delafossite silver aluminate in R-3m, uniaxial strain ∥ [11-20]: +1.5%, transverse dimensions constant by DFT-HSE06 -> calculated lowest direct band-gap energy E$_{dir}$ 4.193 eV, median optical transition energy 6.874 eV, strain energy 2.206 meV/atom, uniaxial normal stress (compression negative) 4.390 GPa
LuOBr (lutetium oxybromide) in Pmmn, at the lattice parameters of ScOBr by DSH -> calculated lowest direct band-gap energy E$_{dir}$ 6.824 eV